Calculated properties

a ScAg2(001) slab (I4/mmm) (9.0 Å thick) was studied in PET-OMat-S (machine-learned potential), where its surface energy per unit area equals 1.20 J m-2.
Within PBEsol, the (10-11) surface of Ca2N (R-3m) (9.1 Å film) is found to have a DOS near E_F (about ±0.2 eV) of 0.376 states/eV per atom.
A Ga dopant on a Sn site in Mg2SnSe3 (Immm) (1 out of 5) was studied in PW91 (remark: doubtful: it includes the strain energy of another functional's geometry), where its substitution energy equals 0.07 eV.
ScAl2BiO6 (R3) was studied in PBEsol, where its shear sound speed (polycrystalline) equals 3.859 km/s and its elastic Debye temperature θ_D equals 585.5 K.
TiGeSi2N4O2 (P1) was studied in PBEsol, where its mass density equals 3.254 g/cc, its avg. NN distance r_NN equals 1.704 Å, its cell length a equals 5.058 Å, its lattice constant b equals 5.475 Å, its lattice parameter c equals 5.492 Å and its average distance between Ge and its 4 nearest neighbours equals 1.820 Å.
As measured, SnO2 (P42/mnm) has an electron affinity of 4.8 eV. A (0001)-oriented surface of stannic oxide (SnO2) (P3_121) (8.3 Å thick) was studied in PBEsol, where its E_vac − E_CBM equals 5.62 eV.
Experiment gives the (110) surface of GaP (F-43m) an electron affinity of 3.45 eV (single crystal, (110) face, cleaved surface, approximate preliminary value, photoemission). A (110)-oriented surface of gallium(III) phosphide (GaP) (17.3 Å thick) was studied in r2SCAN, where its E_vac − E_CBM equals 4.24 eV.
Within SevenNet-l3i5+D3(BJ) (machine-learned potential), Co2SiGe (P21) is found to have a V/N of 11.3 A^3/atom.
A neutral S vacancy (next to 2 Bi and 1 Sb) in a sheet of BiSb3S3Te3 (20 atoms/cell) was studied in r2SCAN (remark: doubtful), where its E_vac − E_CBM equals 4.33 eV.
Within rev-vdW-DF2, a (100)-oriented film of AgIn (around 7 Å in thickness, indices relative to the ordered structure's axes, outermost In exchanged for Sn) (remark: doubtful: this method may have relaxed the cell to another structure than the given one) is found to have a DOS near E_F (about ±0.2 eV) of 0.416 states/eV per atom.
SrPtAs (P63/mmc) was studied in LDA, where its V/N equals 22.5 A^3/atom.
Within PBE, WSiC2 (P-4m2) is found to have a V/N of 12.1 A^3/atom.